wurtzite AlN in P6_3mc, no. 186, pair made of Al-site Y and N-site O, charge 0, spin 1/2, about C1 symmetry, nucleus: Al with 3 N at 1.90 to 1.92 Å and 1 O at 2.01 Å, with the most spin by r²SCAN on HSE06 geometries (remark: this charge is never the stable one) => aluminum-27 nuclear quadrupole coupling eQV_zz/h 9.48 MHz, spin-up minus spin-down electron count in the atom's Voronoi cell 0.247 electrons